Computed values

Compound & Space group & System & Functional & Remark & Result \\
\hline
ZnSe & F-43m & slip by 1/2[1-10] on (111), in the shuffle set, under 2% tensile biaxial strain in the plane & HSE06 on r2SCAN geometries & not checked against measurements & γ$_{us}$ (normal and lateral relaxation) 774 mJ/m² \\
GaAs & #216 & slip by 1/6[11-2] on the (111) plane, slip between the narrowly spaced planes (glide set), 2×10²⁰ valence-band holes per cubic centimetre & r²SCAN & not checked against measurements & unstable stacking fault energy γ$_{usf}$ with relaxation only normal to the slip plane 1253 mJ/m²; u$_{max}$/u$_{slip}$ on the γ-line, with relaxation only perpendicular to the slip plane 0.5; τ$_{max}$ (relaxed only along the normal) 17.29 GPa; generalized stacking fault energy (GSFE) at the end of the slip path, relaxed only normal to the fault plane 51.7 mJ/m² \\
Si & Fd-3m & slip by 1/6[11-2] on (111), in the glide set, under 3% tensile strain along the plane's normal, counting the work against that constant stress & LDA on r2SCAN geometries & not checked against measurements & unstable stacking fault energy γ$_{usf}$ with relaxation only normal to the slip plane 1619 mJ/m²; generalized stacking fault energy (GSFE) at the end of the slip path, relaxed only normal to the fault plane 19.3 mJ/m² \\
Ag & #225 & slip by 1/6[11-2] on the (111) plane, 3% out-of-plane tensile strain, with work against the resulting constant stress counted in the energy & RPBE on r2SCAN geometries & not checked against measurements & unstable stacking fault energy γ$_{usf}$ with relaxation only normal to the slip plane 53.9 mJ/m²; generalized stacking fault energy (GSFE) at the end of the slip path, relaxed only normal to the fault plane 9.7 mJ/m² \\
BN & P63mc & slip by 1/3[-12-10] on (10-10), between atomic planes 0.73 Å apart, between its closer planes & r²SCAN & not checked against measurements & γ$_{us}$ (normal and lateral relaxation) 3204 mJ/m²; position of the unstable stacking fault as a fraction of the slip vector (normal and lateral relaxation) 0.3 \\
ZrB$_2$ & #191 & slip by 1/3[11-20] on the (0001) plane, interlayer distance across the slip plane: 1.78 Å & RPBE on r2SCAN geometries & not checked against measurements & γ$_{us}$ (normal and lateral relaxation) 2821 mJ/m² \\
MoSi$_2$ & #139 & slip on (011) with slip vector [100], glide-plane interlayer distance 1.00 Å, stretched 3% perpendicular to the slip plane, enthalpy at that constant normal stress & LDA on r2SCAN geometries & not checked against measurements & unstable stacking fault energy γ$_{usf}$ with relaxation only normal to the slip plane 1604 mJ/m² \\
RuSi & #221 & slip on (100) with slip vector [001] & RPBE on r2SCAN geometries & not checked against measurements & unstable stacking fault energy γ$_{usf}$ with relaxation only normal to the slip plane 1155 mJ/m² \\
ZrSi$_2$ & #63 & slip on (010) with slip vector [100], interplanar spacing at the slip plane 1.54 Å, lattice parameters c < a < b & LDA on r2SCAN geometries & not checked against measurements & unstable stacking fault energy γ$_{usf}$ with relaxation only normal to the slip plane 2434 mJ/m² \\
Ge & #227 & slip by 1/6[11-2] on the (111) plane, glide set, ε$_∥$ = +2% (biaxial, in the slip plane, tension positive) & r²SCAN & not checked against measurements & unstable stacking fault energy γ$_{usf}$ with relaxation only normal to the slip plane 1529 mJ/m²; u$_{max}$/u$_{slip}$ on the γ-line, with relaxation only perpendicular to the slip plane 0.5; τ$_{max}$ (relaxed only along the normal) 20.56 GPa; generalized stacking fault energy (GSFE) at the end of the slip path, relaxed only normal to the fault plane 90.9 mJ/m² \\
CdS & #216 & slip by 1/6[11-2] on the (111) plane, glide-type plane, not shuffle & HSE06 on r2SCAN geometries & not checked against measurements & unstable stacking fault energy γ$_{usf}$ with relaxation only normal to the slip plane 591 mJ/m²; generalized stacking fault energy (GSFE) at the end of the slip path, relaxed only normal to the fault plane -9.4 mJ/m² \\
IrAl & Pm-3m & slip by 1/2[1-11] on (110), under 2% compressive biaxial strain in the plane & RPBE on r2SCAN geometries & not checked against measurements; the energy rises all the way to the end & unstable stacking fault energy γ$_{usf}$ with relaxation only normal to the slip plane 1077 mJ/m² \\
Sn & #141 & slip on (010) with slip vector [100] & PBEsol on r2SCAN geometries & not checked against measurements & unstable stacking fault energy γ$_{usf}$ with relaxation only normal to the slip plane 284 mJ/m² \\
Rh & #225 & slip by 1/2[1-10] on the (110) plane & r²SCAN & not checked against measurements & unstable stacking fault energy γ$_{usf}$ with relaxation only normal to the slip plane 1107 mJ/m²; u$_{max}$/u$_{slip}$ on the γ-line, with relaxation only perpendicular to the slip plane 0.5; τ$_{max}$ (relaxed only along the normal) 16.26 GPa \\
W & #229 & slip by 1/2[1-11] on the (110) plane & PBEsol on r2SCAN geometries & not checked against measurements & unstable stacking fault energy γ$_{usf}$ with relaxation only normal to the slip plane 1816 mJ/m² \\
InN & #186 & slip by 1/3[-12-10] on the (10-10) plane, narrowly spaced planes, interplanar spacing 1.02 Å & r²SCAN & not checked against measurements & γ$_{us}$ (normal and lateral relaxation) 2167 mJ/m²; position of the unstable stacking fault as a fraction of the slip vector (normal and lateral relaxation) 0.5 \\